PBEsol run on Pb3ZrTi2O9 (space group Pm), [010] axis strained by -1.5%, remaining dimensions unchanged (remark: doubtful) finished: mean electron effective mass = 0.98 electron masses
r2SCAN+D3(BJ) run on ordered AlP0.4As0.6 (space group R3m) finished: mean electron effective mass = 0.33 electron masses
PBE run on InGaZnO4 (space group R3m) finished: mean electron effective mass = 0.18 electron masses [measured: InGaZnO4 (amorphous): electron mass = 0.34 m_e]
LDA run on Li2GeTeO6 (space group R3) finished: mean electron effective mass = 0.56 electron masses
r2SCAN+D3(BJ) run on Sn3S4Se2 (space group Cm), -2.25% (001) biaxial strain, out-of-plane dimension fixed (remark: doubtful) finished: mean electron effective mass = 0.36 electron masses
revPBE run on PbSnHf2O6 (space group P4/mmm) (remark: doubtful) finished: mean electron effective mass = 0.27 electron masses
r²SCAN run on LaYNb2O8 (space group P2), +1.5% (100) biaxial strain, out-of-plane dimension fixed finished: mean electron effective mass = 2.00 electron masses
PBE run on ordered ZnIn0.5Al1.5O4 (space group Cm), -1% uniaxial strain parallel to [100] finished: mean electron effective mass = 0.29 electron masses
LDA run on GaYP2 (space group P3m1) finished: mean electron effective mass = 0.11 electron masses
PBE run on Pb2SnTiO6 (space group R3m) finished: mean electron effective mass = 0.43 electron masses
LAK run on ordered Mg0.75Hg0.25S0.25Te0.75 (space group Pmm2) finished: mean electron effective mass = 0.23 electron masses
vdW-DF-cx run on SnO2 (space group I4/m) finished: mean electron effective mass = 0.28 electron masses [measured: SnO2 (P42/mnm): electron mass = 0.3 m_e (density-of-states)]
LDA run on Na2WO4 (space group Fd-3m), -1.5% uniaxial strain parallel to [111] finished: mean electron effective mass = 0.52 electron masses
PBE run on Zn3SSeTe (space group P3m1), -3% (11-20) biaxial strain finished: mean electron effective mass = 0.11 electron masses
PBEsol run on NaNbS2 (space group P6_3/mmc), +1.5% (10-10) biaxial strain (remark: doubtful) finished: mean electron effective mass = 0.56 electron masses
PBE run on ordered AgAlSe1.5Te0.5 (space group C2) finished: mean electron effective mass = 0.12 electron masses